ordered Ge0.5Si0.5P (space group No. 8), (010)-oriented surface, 6.9-Å-thick slab by BLYP (remark: doubtful: it includes the strain energy of another functional's geometry) → E_surf 0.0 J/m²
In3AlGaN2As3 (space group No. 8), (010)-oriented surface, 3.9-Å-thick slab by r2SCAN (remark: doubtful: it includes the strain energy of another functional's geometry) → E_surf 0.4 J/m²
TaNbC (space group No. 156), (11-20)-oriented surface, 4.7-Å-thick slab by PET-OMAD-S (machine-learned potential) → E_surf 3.3 J/m²
HfZrSe4 (space group R-3m), (11-20) surface, 9.9 Å film by PET-OMat-S (machine-learned potential) → E_surf -0.4 J/m²
Ir2NiSi6 (space group No. 139), (100)-oriented surface, 3.9-Å-thick slab by r2SCAN (remark: doubtful: it includes the strain energy of another functional's geometry) → E_surf 1.5 J/m²
HfWCo (space group No. 69), (110)-oriented surface, 6.4-Å-thick slab by BLYP (remark: doubtful: it includes the strain energy of another functional's geometry) → E_surf 2.0 J/m²
MnCrGe2 (space group No. 225), (110)-oriented surface, 6.2-Å-thick slab by LDA → E_surf 1.3 J/m²
rock-salt TiN (space group Fm-3m), (110) surface, 4.5 Å film by PBE (remark: doubtful: it includes the strain energy of another functional's geometry) → E_surf 2.8 J/m²